Computed values

Er$_{2}$EuPt$_{2}$ (P4/mbm)
functional: PBE+U
atomic volume: 24.3 Å3/atom

EuSrHfZrO6 (F-43m), at 2 GPa
functional: DFT-r2SCAN
atomic volume: 13.9 Å3/atom

LiCrAsCl (P3m1)
functional: MACE-MPA-0 (machine-learned potential)
atomic volume: 18.3 Å3/atom

ordered Hf$_{0.5}$Zr$_{0.5}$N (P-6m2), (0001) in-plane biaxial strain of -3.6%
functional: PET-MAD-S 1.6 (machine-learned potential)
atomic volume: 11.1 Å3/atom

C$_{3}$Ge$_{4}$Si$_{5}$ (P3m1), pressure: 4 GPa
functional: r²SCAN+D3(BJ)
atomic volume: 16.2 Å3/atom

ordered Mg$_{0.2}$Zn$_{0.8}$O (R3m), pressure: 10 GPa
functional: DFT-PBEsol
atomic volume: 11.1 Å3/atom

Mg6GaSn (P4/mmm)
functional: DFT-PBE
atomic volume: 21.6 Å3/atom

AlN$_{6}$Sc$_{5}$ (C2/m)
functional: DFT-PBE
atomic volume: 11.1 Å3/atom